DFT results

Formula; Space group; System; Theory; Remark; Result; expt.
ScIn4S7; C2/m; -; r2SCAN+rVV10; -; "unscreened plasma frequency along a 1.85 eV; ħω_p,b 2.54 eV; c-axis plasma frequency 1.25 eV; maximum plasma frequency over all directions 2.54 eV"; -
MgN2Si; Pna21; -; r²SCAN; -; "dh 0.1 pC/N; lowest principal piezoelectric d coefficient (E ∥ polar axis) 0.0 pC/N; highest piezoelectric charge constant in shear 0.8 pC/N; max. thickness-shear k² 0.1 %; thin-film sensor figure of merit (FOM) under substrate clamping 1.2 GV/m"; -
SbTeTl2; P4/mmm; -; r²SCAN; -; mean atomic volume 30.9 Å³/atom; -
YZr5N4; C2/m; -; r²SCAN; -; bulk modulus B 178 GPa; -
Fe4As2O9; Pbam; -; r2SCAN+U; -; E_f -1.57 eV/atom; -
CaGa2N2; R-3m; -; r2SCAN, Reuss's bound at 300 K; -; bulk modulus (Reuss bound) at 300 K calculated with r²SCAN 129.3 GPa; -
BGaMg2O5; C2/c; -; r²SCAN; -; "mass density 4.08 g/cm³; crystal binding energy relative to isolated atoms 5.59 eV/atom"; -
AuNa; P63/mmc; -; r2SCAN+rVV10; -; bulk modulus B 36 GPa; -
B2CrMo; Amm2; -; r²SCAN; -; net magnetization 0.00 μB/atom; -
B8Ba4Cl3NaO18Sc2; P42nm; -; r²SCAN; -; "largest e33 over all crystal orientations 0.73 C/m²; piezoelectric charge coefficient d33 along the direction of its maximum 9.5 pC/N; maximum longitudinal piezoelectric voltage coefficient 123.9 mV m/N; highest piezoelectric charge constant in shear 11.1 pC/N; dh 3.1 pC/N; maximum electromechanical coupling coefficient k_t² 7.2 %"; -
YFeB4; Pbam; double counting: fixed, bands: r2scan, kelvin: 600, wavelength: 5000; r2SCAN+DMFT at 600 K with a fixed double counting, paramagnetic, from the conductivity under 0.5 eV; -; DMFT plasma frequency from the optical conductivity below 0.5 eV 3.21 eV; -
NaMg2Bi2; P-3m1; -; r2SCAN+rVV10; -; "rigidity modulus 5.3 GPa; Young modulus 14.8 GPa"; -
BiS6Ta3; P6322; -; HSE; -; E_f -1.08 eV/atom; -
O5SiSr3; P4/ncc; -; r2SCAN0, of the electrons alone, at long wavelengths; -; "birefringence magnitude 0.005; optical index n 1.731"; refractive index = 1.795 (at 589 nm, greatest principal value)
(01-12) AuIn3Li2Pd2Ti3 surface; P3m1; -; r²SCAN; may be polar; surface energy γ 1.53 J/m2; -
Ca4MgSr5Te10; P-1; -; r²SCAN; -; "rigidity modulus 24 GPa; Young modulus 59 GPa"; -
AuBaBi4Cu2LaTh; Cc; -; r2SCAN+rVV10; -; mean atomic volume 26.8 Å³/atom; -
NbMo2Tc3; P-3m1; -; r2SCAN+rVV10; -; net magnetization 0.00 μB/atom; -
(0 1 0) AlCa2NaSe4 surface; Pmn21; -; r²SCAN; -; IP 5.17 eV; -
rhombohedral perovskite HgO3Ti; R-3c; -; r²SCAN; -; net magnetization 0.00 μB/atom; -
B2TaW; I41md; -; r²SCAN; -; "rigidity modulus 223 GPa; Young modulus 547 GPa"; -
K2InGaSn4; Cc; temperature: 300; Boltzmann equation in r2SCAN+rVV10; -; "mean κ_lat at T = 300 K obtained by solving the phonon Boltzmann equation with r2SCAN force constants 1.29 W/m-K; worst-direction phonon thermal conductivity kph at 300 K (Boltzmann transport, r2SCAN) 1.18 W/m-K; lattice thermal conductivity anisotropy ratio κ_max/κ_min at 300 K (BTE, r2SCAN) 1.21; mean relative phonon linewidth at 300 K (BTE, r2SCAN) 2.63 %; coherence fraction κC/(κP + κC) at 300 K from r2SCAN BTE calculations 12.22 %"; -
perovskite O3ScV; -; -; r2SCAN+U; -; E_f -3.20 eV/atom; -
K3O14V5; P-1; -; HSE; -; calculated band gap Eg 3.71 eV; -
orthorhombic GdNiO3; -; double counting: following, bands: r2scan, kelvin: 600, wavelength: 633; r2SCAN+DMFT at 600 K with no U on the anions; -; "DMFT-calculated reflectivity R at λ = 633 nm 25 %; optical absorption coefficient α at λ = 633 nm (DMFT) 23.0 per μm; optical absorption edge of the insulator at α = 5 μm⁻¹ from dynamical mean-field theory 0.5 eV; solar absorptance αs of a 200 nm thick film (DMFT) 97 %"; -
Ag10Hf3Pd5Rh2; P4/mmm; -; r²SCAN; -; net magnetization 0.00 μB/atom; -
CrO12Sr4V3; Cmmm; -; r2SCAN+U, with PBEsol+U's ε∞; -; ε(0) 64.6; -
Ti8NbGa2SbH3; P4/mmm; (113) surface; r²SCAN; -; surface energy γ 1.57 J/m2; -
(0 1 0) AlFO surface; Pmn21; -; r²SCAN; -; IP 7.52 eV; -
Ba3Gd4O9; R32; -; HSE; -; "calculated Eg (direct) 4.60 eV; calculated band gap with SOC 4.54 eV"; -
Li2MgSe4Sn; I-4m2; -; r2SCAN+rVV10; -; "mass density 4.70 g/cm³; energy relative to the most stable decomposition products 68 meV atom⁻¹; crystal binding energy relative to isolated atoms 3.43 eV/atom; total density of states (TDOS) at EF 0.10 per eV per atom"; Li2MgSe4Sn (orthorhombic): density = 3.867 g/cm³ (calculated from X-ray cell)
KAlO2; Pbca; -; r2SCAN+rVV10; -; "rigidity modulus 43 GPa; Young modulus 107 GPa"; -